First-principles data

SrGa2 (space group P6/mmm)
functional: r2SCAN
D(E$_F$): 0.38 per eV per atom

TiNi$_2$Rh (space group P4/mmm, tetragonal)
functional: r2SCAN
size of the Ni NMR quadrupolar coupling C$_Q$: 9.14 MHz
highest nuclear quadrupole resonance frequency of nickel: 4.59 MHz
Rh-site V$_{zz}$: -8.04 ×10²¹ V/m²
EFG asymmetry parameter η at the Rh site: 0.00